First-principles data

Within GFN1-xTB (tight binding), WTiS₂Se₂ (space group P6̄m2) ((0001) plane strained biaxially by -2.4%) (remark: doubtful: it relaxed to a cell whose proportions differ from the given one's by over 8%) is found to have a density of states N(E) averaged over approximately EF ± 0.2 eV of 0.827 states/eV per atom, a strain energy Es of 12.88 meV per atom and a mean biaxial stress (tension positive) of -5.004 GPa. Within GGA-PBEsol, MoFe₂B₄ (space group Immm) ((001) plane strained biaxially by +1%) is found to have a density of states N(E) averaged over approximately EF ± 0.2 eV of 0.539 states/eV per atom, a DOS spin polarization near EF of -61.83 %, a highest spin moment of any atom of 0.714 Bohr magnetons, a strain energy Es of 3.109 meV per atom and a mean biaxial stress (tension positive) of 6.144 GPa. Within HSE, CoPd5 (space group Amm2) is found to have a density of states N(E) averaged over approximately EF ± 0.2 eV of 0.459 states/eV per atom, a DOS spin polarization near EF of -56.03 % and a highest spin moment of any atom of 2.531 Bohr magnetons. Within GGA-PBEsol, LaIrAl (space group P6̄2m) is found to have a density of states N(E) averaged over approximately EF ± 0.2 eV of 0.716 states/eV per atom. Ti2PdCuGa4 (space group Amm2) (on the lattice of Ti2PdAuGa4) was studied in WC, where its density of states N(E) averaged over approximately EF ± 0.2 eV equals 0.690 states/eV per atom. Within LDA, CdAl₇ (space group Fm3̄m) (remark: doubtful) is found to have a density of states N(E) averaged over approximately EF ± 0.2 eV of 0.354 states/eV per atom. AlB2-type tungsten diboride (space group P6/mmm) was studied in BLYP, where its density of states N(E) averaged over approximately EF ± 0.2 eV equals 0.475 states/eV per atom and its avg. Fermi velocity vF equals 7.224 10⁵ m/s. AlB2-type titanium diboride (space group P6/mmm) (under uniaxial strain of +3.6% in the [112̄0] direction) was studied in HSE, where its density of states N(E) averaged over approximately EF ± 0.2 eV equals 0.096 states/eV per atom, its strain energy Es equals 22.00 meV per atom and its stress along the uniaxial loading direction (positive for tension) equals 22.76 GPa. Within AM05, Ta₂Se₃ (space group P2₁/m) (under uniaxial strain of +1.5% in the [100] direction) is found to have a density of states N(E) averaged over approximately EF ± 0.2 eV of 0.423 states/eV per atom. BaMg₂Au₂ (space group I4/mmm) ([001] axis strained by +1.5%, remaining dimensions unchanged) was studied in v2-sregTM, where its density of states N(E) averaged over approximately EF ± 0.2 eV equals 0.461 states/eV per atom. Within LDA, MoRu₃ (space group Pmm2) is found to have a density of states N(E) averaged over approximately EF ± 0.2 eV of 0.918 states/eV per atom and an avg. Fermi velocity vF of 4.537 10⁵ m/s. Mg₂NiAl (space group P6₃/mmc) (under uniaxial strain of -0.75% in the [11̄00] direction) was studied in MS-PBEl, where its density of states N(E) averaged over approximately EF ± 0.2 eV equals 0.331 states/eV per atom.